First-principles data

An O atom (bonded to 3 In and 1 Zn; 3.04 Å from the defect) at an O vacancy holding one H (charge +1; as H on metal; the missing O was bonded to 1 In, 1 Ga and 1 Zn; nearest metals Ga at 1.8 Å, Zn at 2.1 Å, In at 2.4 Å, Zn at 3.0 Å and Ga at 3.5 Å) in amorphous-phase InGaZnO4 was studied in LAK on r2SCAN geometries (remark: such values missed their lab check; a learned potential made the glass; includes a lasting rearrangement of the glass), where its nuclear quadrupole coupling constant C_Q of ¹⁷O equals -3.18 MHz.